Simulation summary

Calculations on Ca₂Ni₃Si₅ (space group No. 72) with r²SCAN yield a product of resistivity and electron mean free path along the least favourable axis of 22.0 ×10⁻¹⁶ Ω m².
Calculations on Y₂Pt₅Cu₂Au (space group No. 127) with r²SCAN yield a product of resistivity and electron mean free path along the least favourable axis of 22.8 ×10⁻¹⁶ Ω m².
With r²SCAN, we obtain for Sc2Ir5P2 (space group P4/mmm) a product of resistivity and electron mean free path along the least favourable axis of 29.5 ×10⁻¹⁶ Ω m².
Calculations on Ba₅Se₄Br (space group No. 71) with r2SCAN+rVV10 yield a product of resistivity and electron mean free path along the least favourable axis of 51.8 ×10⁻¹⁶ Ω m².
With r²SCAN, we obtain for Pd7AuP2 (space group I4/mmm) a product of resistivity and electron mean free path along the least favourable axis of 15.4 ×10⁻¹⁶ Ω m².
Calculations on SrMg₂Zn₂In₂ (space group No. 166) with r²SCAN yield a product of resistivity and electron mean free path along the least favourable axis of 36.8 ×10⁻¹⁶ Ω m².
Calculations on Y₁₀Al₃Sb₃ (space group No. 189) with r²SCAN yield a product of resistivity and electron mean free path along the least favourable axis of 57.8 ×10⁻¹⁶ Ω m² and a degree of transport spin polarisation of 3 %.
Calculations on Ga₂SnBi₂ (space group No. 139) with r2SCAN+rVV10 yield a product of resistivity and electron mean free path along the least favourable axis of 12.2 ×10⁻¹⁶ Ω m².
With r²SCAN, we obtain for Ni₂As (space group No. 129) a product of resistivity and electron mean free path along the least favourable axis of 8.75 ×10⁻¹⁶ Ω m².
Calculations on Ti₄O (space group No. 47) with r²SCAN yield a product of resistivity and electron mean free path along the least favourable axis of 31.9 ×10⁻¹⁶ Ω m².
Calculations on Cu₁₀Al₃ (space group No. 176) with r²SCAN yield a product of resistivity and electron mean free path along the least favourable axis of 11.9 ×10⁻¹⁶ Ω m².
With r²SCAN, we obtain for Sr₂CoGaN (space group No. 123) a product of resistivity and electron mean free path along the least favourable axis of 35.4 ×10⁻¹⁶ Ω m².
With r²SCAN, we obtain for Y5AlSe4 (space group I4/m) a product of resistivity and electron mean free path along the least favourable axis of 26.8 ×10⁻¹⁶ Ω m².
Calculations on SrCaAl (space group No. 62) with r²SCAN yield a product of resistivity and electron mean free path along the least favourable axis of 153 ×10⁻¹⁶ Ω m².
Calculations on SrAu₃Sb (space group No. 63) with r2SCAN+rVV10 yield a product of resistivity and electron mean free path along the least favourable axis of 35.5 ×10⁻¹⁶ Ω m².
Calculations on La₂ScIr₄Ga₃ (space group No. 115) with r²SCAN yield a product of resistivity and electron mean free path along the least favourable axis of 20.7 ×10⁻¹⁶ Ω m².